DFT results

compound & space group & functional & remark & energy of mixing from Ga2STe2 and In2STe2 in the Cc structure [meV/atom] \\
\hline
monoclinic InGaSTe$_{2}$ & Cc & r2SCAN+D4 & doubtful: it includes the strain energy of another functional's geometry & 2.224 \\